TASK run on CsRbIBr [Imm2] (remark: doubtful) finished: reciprocal of the direction-averaged inverse hole effective mass = 1.980 m₀
DFT-PBEsol run on Al₃As₂P [P3m1] finished: reciprocal of the direction-averaged inverse hole effective mass = 0.275 m₀, VRH shear modulus G = 41.82 GPa, E_VRH = 106.1 GPa, C11 = 140.6 GPa, C12 = 48.99 GPa
r2SCAN+rVV10 run on NaScTiPbO6 [R3] (remark: doubtful) finished: reciprocal of the direction-averaged inverse hole effective mass = 1.755 m₀
DFT-r2SCAN run on CdZn₄S₄Se [R3m] finished: reciprocal of the direction-averaged inverse hole effective mass = 0.485 m₀
DFT-r2SCAN run on PbCd₅Te₃S₃ [P1] finished: reciprocal of the direction-averaged inverse hole effective mass = 0.888 m₀, VRH shear modulus G = 12.18 GPa, E_VRH = 33.40 GPa, highest zone-center phonon frequency of the computed cell = 287.6 cm⁻¹, excess enthalpy over a mechanical mixture of R3 PbCd₅S₆ and R3 PbCd₅Te₆ = -4.746 meV/atom, Hill-averaged Poisson ratio = 0.371
DFT-r2SCAN run on KRbCu₂ZrTe₄ [P2] finished: reciprocal of the direction-averaged inverse hole effective mass = 0.722 m₀
r2SCAN+D3(BJ)-ATM run on Be2Zn2SeS3 [Cm] finished: reciprocal of the direction-averaged inverse hole effective mass = 0.431 m₀
DFT (LDA) run on CdSnGeZnO₄ [Pm] finished: reciprocal of the direction-averaged inverse hole effective mass = 0.520 m₀, VRH shear modulus G = 35.56 GPa, E_VRH = 91.63 GPa, highest zone-center phonon frequency of the computed cell = 608.4 cm⁻¹, Hill-averaged Poisson ratio = 0.288, longitudinal wave velocity of the polycrystalline aggregate = 4.257 km/s
DFT (LDA) run on SrCaTi2N4 [P4mm] finished: reciprocal of the direction-averaged inverse hole effective mass = 0.312 m₀
DFT (LDA) run on Zn₄SSe₂Te [Pmm2] finished: reciprocal of the direction-averaged inverse hole effective mass = 0.211 m₀
mTASK run on Al₄PAs₃ [P4̄m2] finished: reciprocal of the direction-averaged inverse hole effective mass = 0.333 m₀
DFT-r2SCAN run on Ba2SrCaTe4 [P2/m] finished: reciprocal of the direction-averaged inverse hole effective mass = 0.420 m₀
TASK run on LaGeNO2 [Imma] (remark: doubtful) finished: reciprocal of the direction-averaged inverse hole effective mass = 0.910 m₀
AM05+U run on SnTiO₃ [P2₁/m] finished: reciprocal of the direction-averaged inverse hole effective mass = 1.401 m₀
DFT-r2SCAN run on B₃N₂P [C222] finished: reciprocal of the direction-averaged inverse hole effective mass = 0.383 m₀
TASK run on Cs₃Br₂I [P3̄m1] (remark: doubtful) finished: reciprocal of the direction-averaged inverse hole effective mass = 4.025 m₀